DFT results

crystal	space group	case	method	remark	result
Ti₄SiN₂	No. 63	-	phonons alone in r²SCAN, at 300 K	-	r2SCAN electron mean free path at 300 K 3.8 nm
Ba3Ca3Sb2N2	P63/mmc	-	r²SCAN+rVV10	-	bulk elastic modulus 48 GPa
GaAuTe₂	No. 72	bands: hse06, direction: fastest, kelvin: 300, field: 100, length: 50	ensemble Monte Carlo (on r²SCAN's valleys corrected by HSE06)	-	maximum of the electron velocity–field curve 0.85 10⁷ cm/s; E-field to attain 90% of max. electron velocity 8.9 kV/cm; electron peak-velocity field 13 kV/cm; (v_peak − v_d(2E_peak))/v_peak for electrons 21 %; transient electron drift velocity averaged over the initial 50 nm at 100 kV/cm 2.09 10⁷ cm/s; MC-simulated electron mobility μ_n along the applied field 1200 cm² V⁻¹ s⁻¹
Sr2CuTeO6	I4/m	-	HSE06 hybrid DFT	-	HSE06 BTE mean free path Λ_50 at 50% thermal conductivity accumulation at 300 K 6.3 nm; relative contribution of four-phonon processes to the scattering of heat-carrying modes at 300 K, from the Boltzmann transport equation with HSE06 19.1 %; HSE06 isotope effect P = κ_pure/κ_nat − 1 on the lattice thermal conductivity at 300 K 0.26 %
VTaHf₂N₂	No. 99	-	r2SCAN meta-GGA	-	magnetization M 0.00 μB per atom
Mo₂Ta₂O₁₁	No. 166	-	r²SCAN+rVV10	-	magnetization M 0.00 μB per atom
MgNa₆Cl₈	No. 225	-	Boltzmann equation in r²SCAN	-	wave-like tunneling fraction of the lattice thermal conductivity at 300 K from the Boltzmann transport equation with r2SCAN 25.64 %; κ_L,max/κ_L,min at 300 K (r2SCAN, BTE) 1.00; r2SCAN BTE phonon thermal conductivity κ_ph in the direction of poorest heat conduction at 300 K 1.62 W/(m K); mean relative spectral width of the phonon modes at 300 K from Boltzmann transport theory at the r²SCAN level 4.03 %; mean phonon thermal conductivity at 300 K calculated with the r2SCAN functional 1.6 W/(m K)
In₃PS₃	No. 8	-	r²SCAN+rVV10	-	volume 26.3 A^3/atom
LiTlIn2	Fm-3m	-	r²SCAN+rVV10	-	calculated band gap 0.00 eV
ScV2O6	Cm	-	r²SCAN+U, from the elastic constants	-	v_L (polycrystal) 5.20 km s⁻¹; v_t (polycrystal) 3.12 km s⁻¹; Θ_D (elastic) 400 K
Sc₂Ba₃O₅Cl₂	No. 139	-	HSE06+D3	-	enthalpy of formation -3.36 eV/atom
AlCo₃Fe₂ (010) surface	No. 65	-	r2SCAN meta-GGA	-	E_surf 2.41 J m⁻²
AgCdAlTe3	I-42d	temperature: 300	Boltzmann equation in r²SCAN+rVV10	-	isotropically averaged lattice contribution to the thermal conductivity at 300 K (vdW-corrected r2SCAN) 1.6 W/(m K); r2SCAN BTE phonon thermal conductivity κ_ph in the direction of poorest heat conduction at 300 K 1.40 W/(m K); κ_L,max/κ_L,min at 300 K (r2SCAN, BTE) 1.18; mean relative spectral width of the phonon modes at 300 K from Boltzmann transport theory at the r²SCAN level 2.86 %; wave-like tunneling fraction of the lattice thermal conductivity at 300 K from the Boltzmann transport equation with r2SCAN 8.38 %
CaNdAlO4	I4mm	(110) surface	r2SCAN meta-GGA	4f levels left out	ionization potential 6.07 eV
In₂AsP	No. 122	-	phonons at Γ and the response to a field (r²SCAN+rVV10)	-	ε_static as supplied to AMSET 13.9; effective polar optical phonon energy ħω_po 35 meV
orthorhombic HfCaO₃	No. 62	-	r²SCANh	-	high-frequency dielectric constant ε_∞ 3.91; lowest optical phonon frequency ω_opt(Γ) 87 1/cm; top of the phonon spectrum at Γ with the LO–TO correction applied 803 1/cm
RaSrTi2O6	I4mm	-	HSE06 hybrid DFT	-	magnetization M 0.00 μB per atom
Ga₂GeSe	No. 122	-	r2SCAN meta-GGA	-	maximum directional lattice thermal conductivity at 300 K from the Boltzmann transport equation with r2SCAN 9.92 W/(m K)
Zr₃C₂S	No. 194	-	r²SCAN, for the best-conducting or the mean polarisation	above a zero of ε1 at 2.27 eV that is too damped to count	E_pl of the lowest plasmon mode (best-conducting or average polarization) 20.42 eV
Bi₄CaO₉	No. 13	-	Boltzmann equation in r²SCAN	-	wave-like tunneling fraction of the lattice thermal conductivity at 300 K from the Boltzmann transport equation with r2SCAN 29.33 %; κ_L,max/κ_L,min at 300 K (r2SCAN, BTE) 1.34; r2SCAN BTE phonon thermal conductivity κ_ph in the direction of poorest heat conduction at 300 K 1.37 W/(m K); mean relative spectral width of the phonon modes at 300 K from Boltzmann transport theory at the r²SCAN level 4.31 %; mean phonon thermal conductivity at 300 K calculated with the r2SCAN functional 1.54 W/(m K)
Pd₂Sr₃P₃	No. 63	-	r2SCAN meta-GGA	-	volume 22.7 A^3/atom
NO₃Br	No. 19	-	r²SCAN+D4	-	volume 15.8 A^3/atom
AlGa₂AsSe₃	No. 1	-	r2SCAN meta-GGA	-	modulus of elasticity in shear 30 GPa; elastic modulus 74 GPa
Ca2Co2GeN	Immm	-	r2SCAN meta-GGA	-	calculated density 4.57 g/cm^3; formation energy with respect to competing phases 40 meV/atom; cohesion energy 4.28 eV/atom; electronic DOS g(E_F) 0.41 per eV per atom
Sn₂Li₂S₃	No. 12	-	r2SCAN meta-GGA	-	volume 24.5 A^3/atom
In₂CdS₄	No. 227	-	AMSET without the carriers' screening of phonons (r²SCAN's bands fitted to HSE06's, with spin-orbit coupling)	-	polar optical phonon (POP) fraction of intrinsic electron scattering at 900 K 97 %; AMSET peak σS² along the most favourable axis divided by σS² along the least favourable axis at equal n-type doping and 900 K 1.0; AMSET-calculated best-axis power factor (PF) at 900 K, maximized over electron concentration 5.6 μW/(cm K²); electron conductivity σ_n at 900 K (10¹⁹ electrons/cm³, AMSET) 93 S/cm; electron mobility at n = 10¹⁹ cm⁻³ and 900 K (AMSET) 58 cm² V⁻¹ s⁻¹
Pt₂Ni₃B₂	No. 12	-	r2SCAN meta-GGA	-	magnetization M 0.00 μB per atom
ReNaF₆	No. 132	-	r2SCAN meta-GGA	the magnetic order is undecided	magnetization M 0.00 μB per atom
Pb₃La₇O₂	No. 65	-	r2SCAN meta-GGA	-	plasma frequency anisotropy ω_p,mid/ω_p,max along the principal axes 0.88; flat-surface absorptance averaged over the solar spectrum 46 %; visible light transmittance of a film 200 nm thick 0.00 %; −ε_1/ε_2 at 555 nm 0.00; R at 555 nm 49 %; polarization contrast in reflectance at 555 nm 4 points
Hf3Co2In3	P-62m	(10-10) surface, no spin	DFT (PBEsol)	-	E_surf 1.59 J m⁻²
CuRu₄Ta₃	No. 47	-	revTPSS	-	calculated density 14.18 g/cm^3; electronic DOS g(E_F) 0.36 per eV per atom
YPd7Cu5	Imm2	-	r2SCAN meta-GGA	-	modulus of elasticity in shear 54 GPa; elastic modulus 146 GPa